First-principles data

| Crystal | Space group | Case | Theory | Lowest optical phonon frequency at Γ (imaginary shown as negative) [cm⁻¹] |
|---|---|---|---|---|
| Pb3Sn3S2Se4 | C2 | (010) biaxial strain, ε = +1% | DFT (r2SCAN) | -52.20 |
| Y2BiO2 | I4/mmm | -1.2% biaxial strain in the (100) plane | DFT (PBEsol) | 64.96 |